First-principles data

CaYAgCu (#216), neutral point defect V_Ca, supercell of 32 atoms | HSE06 | mean density of states in a window of roughly ±0.4 eV centred on E_F: 0.638 states/eV per atom
Nb3Si2 (P4/mbm) | PBEsol | mean density of states in a window of roughly ±0.4 eV centred on E_F: 0.590 states/eV per atom
WC-type molybdenum mononitride, point defect Zn_Mo, 12.5% Zn substitution | LDA | mean density of states in a window of roughly ±0.4 eV centred on E_F: 0.438 states/eV per atom
ZrCrAlC (P-6m2), neutral Al vacancy (18-fold site), 32-atom cell | HSE06 | mean density of states in a window of roughly ±0.4 eV centred on E_F: 0.270 states/eV per atom | DOS spin polarization near E_F: 7.21 % | total magnetic moment per cell: 16.24 μ_B | maximum site-projected spin moment: 2.422 μ_B